Computed values

## Ta3WMo (C2/m), (010) surface, 9.1 Å film
r2SCAN meta-GGA results
electronic density of states near the Fermi level (within about 0.2 eV): 0.753 states/eV per atom

## perovskite CaIrO₃ (001), 7.9 Å thick layer
DFT (PBEsol) results
electronic density of states near the Fermi level (within about 0.2 eV): 0.758 states/eV per atom

## Ni3AgSn3 (Cm)
DFT (PBEsol) results
electronic density of states near the Fermi level (within about 0.2 eV): 0.512 states/eV per atom
arithmetic mean of the Voigt and Reuss shear moduli: 39.48 GPa
E_VRH: 106.4 GPa
VRH Poisson's ratio: 0.347
vL (polycrystal): 4.327 km/s
transverse wave speed cT in a polycrystalline solid: 2.092 km/s

## CaBe2Ge2-type CeNi₂As₂
r2SCAN meta-GGA results
electronic density of states near the Fermi level (within about 0.2 eV): 1.186 states/eV per atom

## TiMo₂, (110)-cut slab, ~11 Å thick, outermost Ti replaced by Ta
DFT (PBEsol) results
remark: doubtful
electronic density of states near the Fermi level (within about 0.2 eV): 0.754 states/eV per atom

## Ta2WCu, (110) film, about 9 Å thick, with Ag for the outermost Cu
DFT-LDA results
electronic density of states near the Fermi level (within about 0.2 eV): 0.845 states/eV per atom

## Hf₃RhCu₂ (110) (P4/mmm), 9.2 Å thick layer
DFT (PBEsol) results
electronic density of states near the Fermi level (within about 0.2 eV): 0.905 states/eV per atom

## Fe₅Co (112̄0) (P3̄m1), 7.9 Å thick layer
HSE06 hybrid DFT results
electronic density of states near the Fermi level (within about 0.2 eV): 0.377 states/eV per atom
spin polarization around the Fermi energy: -49.92 %
highest spin magnetic moment among all atomic sites: 3.149 μB

## BaIn₄Ge₂ (001) (P4₂/mnm), 8.9 Å thick layer
r2SCAN meta-GGA results
remark: doubtful
electronic density of states near the Fermi level (within about 0.2 eV): 0.471 states/eV per atom

## BaMg₂Ag₂Ga₂ (112̄0) (R3̄m), 11.3 Å thick layer
DFT (PBEsol) results
remark: doubtful
electronic density of states near the Fermi level (within about 0.2 eV): 0.591 states/eV per atom

## Sc₂O, (101)-cut slab, ~12 Å thick, outermost Sc replaced by Ga
DFT (PBEsol) results
electronic density of states near the Fermi level (within about 0.2 eV): 0.629 states/eV per atom

## TiVMoCo (110) (P4mm), 6.4 Å thick layer
DFT-LDA results
electronic density of states near the Fermi level (within about 0.2 eV): 1.365 states/eV per atom

## YRuCo₂Ga₄ (101̄0) (R3̄m), 4.7 Å thick layer
DFT-LDA results
electronic density of states near the Fermi level (within about 0.2 eV): 0.847 states/eV per atom
spin polarization around the Fermi energy: -5.66 %
highest spin magnetic moment among all atomic sites: 0.866 μB

## AuAg4Zn4 (I4/mmm), (110) surface, 12.4 Å film
AM05 results
electronic density of states near the Fermi level (within about 0.2 eV): 0.255 states/eV per atom

## hcp Hf (0001) (P6₃/mmc), 7.5 Å thick layer
r2SCAN meta-GGA results
electronic density of states near the Fermi level (within about 0.2 eV): 1.726 states/eV per atom

## BaPtGe₃ (100) (I4mm), 9.1 Å thick layer
HSE06 hybrid DFT results
remark: doubtful
electronic density of states near the Fermi level (within about 0.2 eV): 0.307 states/eV per atom

## Sc₂CuGa₂ (C2/m)
AM05 results
electronic density of states near the Fermi level (within about 0.2 eV): 0.657 states/eV per atom

## Pd₃Ag₂Sn (010) (Cmmm), 18.4 Å thick layer
r2SCAN+SOC results
electronic density of states near the Fermi level (within about 0.2 eV): 0.255 states/eV per atom

## Nb₂Te₃ (100) (C2/m), 6.2 Å thick layer
optB88-vdW results
electronic density of states near the Fermi level (within about 0.2 eV): 0.547 states/eV per atom

## BaPtIn₃ (I4mm)
OFR2 results
electronic density of states near the Fermi level (within about 0.2 eV): 0.502 states/eV per atom

## Ta₅Mo (C2/m)
r2SCAN+SOC results
electronic density of states near the Fermi level (within about 0.2 eV): 1.103 states/eV per atom

## Ca₃Mg₄Y₂ (101̄1) (P3̄m1), 12.9 Å thick layer
DFT-LDA results
electronic density of states near the Fermi level (within about 0.2 eV): 1.227 states/eV per atom

## BaMg2AuAg (I4mm)
HSEsol results
electronic density of states near the Fermi level (within about 0.2 eV): 0.439 states/eV per atom

## YRuSn₃ (100) (I4mm), 4.7 Å thick layer
DFT-LDA results
remark: doubtful: the cells may differ in a second way, such as a distortion that only some of them made, so their differences needn't come from the stated change
electronic density of states near the Fermi level (within about 0.2 eV): 0.600 states/eV per atom

## Ir₈Cu (100) (I4/mmm), 12.1 Å thick layer
HSE06 hybrid DFT results
electronic density of states near the Fermi level (within about 0.2 eV): 0.875 states/eV per atom

## ordered Hf₀.₂₅Ti₁.₇₅N (010) (Imm2), 6.9 Å thick layer
HSE06 hybrid DFT results
electronic density of states near the Fermi level (within about 0.2 eV): 0.418 states/eV per atom

## TiV₂ (110) (I4/mmm), 10.7 Å thick layer
r2SCAN meta-GGA results
electronic density of states near the Fermi level (within about 0.2 eV): 1.507 states/eV per atom

## Y₅P₄S (100) (I4/m), 8.8 Å thick layer
DFT-LDA results
electronic density of states near the Fermi level (within about 0.2 eV): 0.254 states/eV per atom

## MgZrNi₂ (110) (Fm3̄m), 6.6 Å thick layer
DFT (PBEsol) results
electronic density of states near the Fermi level (within about 0.2 eV): 0.701 states/eV per atom

## TiWMoAl (F-43m)
r2SCAN+SOC results
electronic density of states near the Fermi level (within about 0.2 eV): 1.037 states/eV per atom
average vF: 2.447 10⁵ m/s

## Ba₆IrO₂ (C2/m)
r2SCAN meta-GGA results
electronic density of states near the Fermi level (within about 0.2 eV): 0.717 states/eV per atom

## La8PdSn2 (C2/m), (001) surface, 19.3 Å film
AM05 results
electronic density of states near the Fermi level (within about 0.2 eV): 1.085 states/eV per atom